{"formula": "scandium indium selenide Sc2InSe", "sg": "R-3m", "case": "Sn(In), 1 in 7", "xc": "DFT (r2SCAN)", "a-axis lattice constant [Å]": 3.710, "unit cell dimension c [Å]": 22.57, "mean distance between the dopant and its 6 nearest neighbours [Å]": 2.980, "relative variation of the volume per atom [%]": 0.066}
{"formula": "SrCaNCl", "sg": "R3m", "case": "(11-20) surface, 7.5 Å film", "xc": "DFT (r2SCAN)", "IP [eV]": 2.6}
{"formula": "intermetallic Ag3Cu", "sg": "R-3m", "xc": "r2SCAN+D3(BJ)-ATM", "DOS near EF (about ±0.2 eV) [states/eV per atom]": 0.261}
{"formula": "niobium iron phosphide Nb4FeP", "sg": "P4/mcc", "xc": "DFT (r2SCAN)", "a-axis lattice constant [Å]": 6.091, "unit cell dimension c [Å]": 5.087}